* TaNbC2 (P-6m2): GGA-PBEsol bulk modulus B 261 GPa
* In3GaAs4 (Pmm2): GGA-PBEsol bulk modulus B 58 GPa
* Ga2BAs3 (P3m1): GGA-PBE bulk modulus B 73 GPa
* Ga2CS (P3m1, #156): PET-OMat-S (machine-learned potential) bulk modulus B 76 GPa
* SnSi5Ge6 (Pmm2, #25): PET-OMat-S (machine-learned potential) bulk modulus B 66 GPa
* CoNi3GeSi3 (Pm, #6): SevenNet-l3i5 (machine-learned potential) bulk modulus B 173 GPa
* BaSe (barium selenide) (Fm-3m, #225), lattice parameters set to BaTe values: GGA-PBE bulk modulus B 15 GPa [measured: unstrained BaSe (rock-salt, Fm-3m): bulk modulus 36 GPa]
* Li2MnFeO4 (lithium manganese iron oxide) (P2, #3): PET-OMat-S (machine-learned potential) bulk modulus B 112 GPa
* intermetallic PtCu2Al (Cmmm, #65): SevenNet-l3i5 (machine-learned potential) bulk modulus B 152 GPa
* PtGe (platinum germanide) (F-43m, #216), lattice parameters set to SnGe values: PET-MAD-S 1.6 (machine-learned potential) bulk modulus B 21 GPa
* hexagonal CdSe: LAK bulk modulus B 49 GPa [measured: bulk modulus 53 GPa]
* BaCd2P2 (P-3m1): r²SCAN bulk modulus B 57 GPa
* WTi3Si4 (Pm): MACE-MPA-0 (machine-learned potential) bulk modulus B 163 GPa
* intermetallic PtHgIn (P3m1, #156), P3m1 chemical order, 67% hetero-pairs: PET-MAD-S 1.6 (machine-learned potential) bulk modulus B 93 GPa
* rock-salt TiN (Fm-3m, #225): GGA-PBEsol bulk modulus B 299 GPa [measured: bulk modulus 318 GPa (rock-salt)]
* Ge2SeS (P4/mmm): PET-OMat-S (machine-learned potential) bulk modulus B 68 GPa